According to ωB97X-D3(BJ), gaseous NiH(dmamp)⁻ (doublet, anion of: (1-dimethylamino-2-methyl-2-propoxo)hydridonickel) has a center–ligand internuclear distance R(Ni–H) of 1.591 angstrom, a Ni–O separation of 1.963 angstrom, a Ni–N separation of 2.194 angstrom, an angle between the Ni–H and Ni–N bonds of 108 degrees, an angle between the Ni–H and Ni–O bonds of 168 degrees and an angle between the Ni–N and Ni–O bonds of 84 degrees.